crystal	system	theory	remark	C_Q(¹⁷O) [MHz]
low-density amorphous InGaZnO$_{4}$ (4.75 g/cm³)	O atom (bonded to 2 Ga and 1 Zn at 1.82 to 2.00 Å), defect-free, melt-quenched sample 8	r2SCAN with semicore states	such values missed their lab check; a learned potential made the glass	4.98
amorphous In-Ga-Zn oxide (In:Ga:Zn = 2:1:1)	O atom (bonded to 2 In and 1 Ga; 2.74 Å from the defect) at an O vacancy holding one H (charge -1; as H on metal; the missing O was bonded to 1 Ga and 2 Zn; nearest metals Zn at 1.6 Å, Ga at 1.6 Å, Zn at 2.2 Å, Zn at 2.6 Å and In at 3.3 Å)	LAK on r2SCAN geometries	such values missed their lab check; a learned potential made the glass; the structure isn't a minimum in HSE06; it may ionize in a larger cell; metals trap two of the electrons, and in HSE06 such forms are almost never as stable as charge +1	5.76